DFT results

The (110) facet of Ag4 Mg1 Pd5 in #123 (6.7 Å film) was studied in DFT-r2SCAN (remark: doubtful: the cells may differ in a second way, such as a distortion that only some of them made, so their differences needn't come from the stated change), where its DOS within ~0.2 eV of E<sub>F</sub> equals 0.237 states/eV per atom.